| formula | symmetry | method | remark | largest single-site spin moment (m_max) [μ_B] | measured |
|---|---|---|---|---|---|
| AgV2TiF11 | C2/m | r²SCAN | - | 1.830 | - |
| Cd3Cu2MgO6 | P31m | HSE | - | 0.767 | - |
| Bi2GaGd | I-42d | PBE+U | - | 6.930 | - |
| chromic oxide | R-3c | optB86b-vdW | not the ground state | 2.859 | ordered moment 2.76 μB (for Cr, extrapolated to 0 K) |
| MnNiO6Ti2 | R3 | GGA-PBEsol | - | 4.018 | - |
| CrMn4Co10Ga5 | R-3m | GGA-PBE | - | 2.810 | - |
| CoO4SiTl2 | Pc | PBE+U | - | 2.700 | - |
| spinel In2MnO4 | - | r²SCAN | - | 4.520 | - |